{"formula": "Pt2Ni3Cu5", "sg": "C2/m", "case": "uniaxial strain ∥ [100]: -1.5%", "xc": "EAM (force field)", "elastic strain energy [meV per atom]": 1.611, "σ_uniaxial (tensile > 0) [GPa]": -2.966}
{"formula": "Li2RuAl", "sg": "F-43m", "xc": "r2SCAN", "remark": "without LO-TO splitting", "highest Γ-point phonon frequency [cm-1]": 455}
{"formula": "KNa3Ga6", "sg": "I4mm", "xc": "AM05", "average DOS within approximately ±0.2 eV of the Fermi level [states/eV per atom]": 0.071}
{"formula": "ScAlO3", "sg": "R-3c", "xc": "LDA", "orientationally averaged effective hole mass (harmonic average) [m_e]": 0.917}
{"formula": "CrTiCN", "sg": "Cm", "case": "uniaxial ε_[010] = +3.6%, ε_⊥ = 0", "xc": "PBE", "net magnetization [Bohr magnetons per atom]": 0.00}
{"formula": "LaSc2SbO6", "sg": "R32", "xc": "AM05", "remark": "doubtful: it includes the strain energy of another functional's geometry", "formation energy [eV atom⁻¹]": -2.81}
{"formula": "ZnSnO3", "sg": "R3m", "case": "-1.2% isotropic strain within the (0001) plane", "xc": "rev-vdW-DF2", "V/N [Å3/atom]": 12.1}
{"formula": "polar orthorhombic HfO2", "sg": "Pca21", "xc": "GW (G0W0 from PBE)", "theoretical energy gap [eV]": 6.02, "measured": "HfO2 (phase not stated): band gap 5.8 eV"}